Computed values

gaseous PCl2(NHtBu), name: (tert-butylamino)dichlorophosphine / G0W0@ωB97X-D3(BJ)//ωB97X-D3(BJ) / binding energy of occupied level 1 (counted from the highest, with levels of like energy grouped) 9.6 eV / binding energy of occupied level 2 (counted from the highest, with levels of like energy grouped) 10.0 eV / binding energy of occupied level 3 (counted from the highest, with levels of like energy grouped) 11.1 eV / binding energy of occupied level 4 (counted from the highest, with levels of like energy grouped) 11.8 eV / binding energy of occupied level 5 (counted from the highest, with levels of like energy grouped) 11.9 eV / binding energy of occupied level 6 (counted from the highest, with levels of like energy grouped) 12.4 eV